{"formula": "otherwise H-terminated Si(001)-(2×1)", "case": "reaction AsH3(g) → AsH2* + H* (dissociative adsorption) at the two atoms of one dimer (bare Si and bare Si), 2.36 nm² cell", "xc": "r2SCAN+rVV10", "remark": "this method missed its lab check on barriers", "barrier height referenced to the adsorbed state [eV]": 0.47, "ETS − E(separated reactants) [eV]": -0.34, "reverse barrier [eV]": 2.30}
{"formula": "a-InGaZnO4", "case": "O atom (bonded to 1 In and 3 Zn; 2.65 Å from the defect) at an O vacancy holding one H (charge +1; as H on metal; the missing O was bonded to 1 In and 3 Zn; nearest metals Zn at 1.9 Å, Zn at 2.0 Å, In at 2.0 Å, Zn at 2.8 Å and Zn at 3.3 Å)", "xc": "r²SCAN", "remark": "such values missed their lab check; a learned potential made the glass; includes a lasting rearrangement of the glass; the sign means little, as η is near 1", "¹⁷O quadrupolar coupling constant C_Q [MHz]": -1.53, "asymmetry parameter η of the electric field gradient tensor": 0.93}
{"formula": "gas-phase dissociative electron attachment e⁻ + ZnEt(SH) → Zn(SH) + C2H5⁻", "xc": "B2GP-PLYP-D3(BJ)//ωB97X-D3(BJ)", "remark": "not checked against measurements", "thermochemical onset at 0 K [eV]": 3.16}
{"formula": "surface reaction NH2N_ads → NH2_ads + N_ads on single-crystal Rh(211)", "xc": "harmonic transition-state theory on rev-vdW-DF2", "remark": "this method missed its lab check on barriers", "log10 of the forward rate constant in s⁻¹ at 200 °C": 8.3, "log10 of the forward rate constant in s⁻¹ at 300 °C": 9.0, "log10 of the forward rate constant in s⁻¹ at 400 °C": 9.4, "common logarithm of the rate constant of the back reaction in s⁻¹ per site, at 300 °C and unit coverages": -5.1}
{"formula": "a-TiO2 (4.1 OH/nm²)", "case": "reaction O-H* + Hf(NMe2)4 → O-Hf(NMe2)3* + HNMe2 (Hf(NMe2)4 = tetrakis(dimethylamido)hafnium) at a full inhibitor layer of pyridine (bound by pyridine + H* → C5H6N*; 1.4 per nm²), less one molecule per cell,, 1.46 nm² cell, gas at 10 Pa", "xc": "transition-state theory on HSE06-D3(BJ)//r2SCAN+rVV10", "remark": "not checked against measurements; one patch of a glass that a learned potential made; with estimated vibrations", "Arrhenius activation energy for desorption of the gaseous product at 250 °C [eV]": 1.25, "log10 of the first-order rate constant for desorption of the gaseous product in s⁻¹ at 250 °C": 6.0}
{"formula": "(0001) GaN capped with Al2O3", "case": "O atom (bonded to 1 H at 0.97 Å and 2 Al at 1.85 to 2.05 Å; bonded to the added H; 3.9 Å into the amorphous Al2O3 from the interface at the N face (000-1) of GaN) at interstitial H (charge +1; 3.5 Å into the amorphous Al2O3 from the interface at the N face (000-1) of GaN) in a stack", "xc": "r2SCAN ΔSCF on HSE06 geometries", "remark": "atoms' shifts narrowly missed their lab check; one small model of the interface; the glass has partly ordered; includes a wider rearrangement of the stack", "O 1s binding energy shift relative to the average inside the defect-free amorphous Al2O3 [eV]": 1.31}
{"formula": "the gas-phase dissociative ionization e⁻ + HNEt2 → CH3CH2NHCH2CH2⁺ (rearranged) + H + 2 e⁻", "case": "parent molecule: diethylamine", "xc": "r2SCAN-D4//ωB97X-D3(BJ)", "thermochemical onset at 0 K [eV]": 8.96}
{"formula": "V_O+2H complex in a-InGaZnO (In:Ga:Zn = 3:1:1)", "case": "Fermi level at the conduction band minimum, against ½O2 and ½H2", "xc": "HISS", "remark": "a learned potential made the glass; not checked against measurements", "SD of E_form over sites (charge state +2) [eV]": 0.73, "SD of E_form over sites (charge state 0) [eV]": 0.66}
{"formula": "OH-terminated SiO2(101) (α-cristobalite, single silanols, 4.9 OH nm⁻²)", "case": "etch step (*O)3Si(CH3) + H(g) → (*O)3Si(CH2•) + H2(g) (H• taking H), 1.63 nm² cell", "xc": "transition-state theory on HSE06-D3(BJ)//r2SCAN+rVV10", "remark": "this method missed its lab check on barriers; semilocal DFT tends to lower or remove radicals' barriers", "decadic logarithm of the barrier-crossing frequency per vacant site in s⁻¹ from the gas at 1 Torr and 25 °C": 0.3, "decadic logarithm of the barrier-crossing frequency per vacant site in s⁻¹ from the gas at 1 Torr and 250 °C": 2.5, "decadic logarithm of the barrier-crossing frequency per vacant site in s⁻¹ from the gas at 1 Torr and 600 °C": 3.7}
{"formula": "the gas-phase reaction CH2C(NH2)NH2 → CHCNH2 + NH3", "xc": "r2SCAN-D4//PBE0-D3(BJ)", "remark": "not checked against measurements", "ΔH_rxn at 298 K [kJ mol⁻¹]": 177.2}
{"formula": "the reaction AlI4* → AlI3* + I* on Al-terminated θ-CuAl2(001)", "xc": "harmonic transition-state theory on RPBE//rev-vdW-DF2", "remark": "an adsorbate has partly split", "log10 of the forward rate constant in s⁻¹ at 200 °C": 11.1, "log10 of the forward rate constant in s⁻¹ at 300 °C": 11.3, "log10 of the forward rate constant in s⁻¹ at 400 °C": 11.4}
{"formula": "solid Ga2(C12H18N2O2)(Me)4 (C12H18N2O2 has SMILES CC([O-])=CC(C)=NCCN=C(C)C=C(C)[O-])", "case": "molecular crystal, space group P-1, 1 formula unit per primitive cell, hypothetical packing copied from the Al analogue", "xc": "rev-vdW-DF2", "remark": "this method missed its lab check on differences between like compounds; this functional's sublimation energies depend on the pseudopotentials", "sublimation energy excluding zero-point and thermal contributions [kJ mol⁻¹]": 151.2, "ΔH_sub(298 K) [kJ mol⁻¹]": 145.7, "cohesive energy of the crystal relative to unrelaxed molecules [kJ mol⁻¹]": 165.4, "molecular relaxation energy (gas-phase minimum minus isolated molecule at its crystal geometry) [kJ mol⁻¹]": -14.2}